compound  symmetry  case  method  remark  maximum zone-center phonon frequency (no LO-TO splitting) [cm⁻¹]
cesium monoxide  R-3m, No. 166  +3% uniaxial strain along [1-100]  GGA-PBE  without LO-TO splitting  266
Al2CS  R3m  +0.5% uniaxial strain along [1-100]  GGA-PBEsol  without LO-TO splitting  730
Ti₂LaKO₆  P4/mmm, No. 123  +2.4% biaxial strain in the (001) plane, other dimensions held  GGA-PBEsol  without LO-TO splitting  717
Na₄BN₂Cl  P4/mmm, No. 123  -  GGA-PBEsol  without LO-TO splitting  1629